First-principles data

Al1 Fe1 Mn1 V1 (F-43m); DFT-r2SCAN (remark: doubtful); ΔHf -0.2 eV atom⁻¹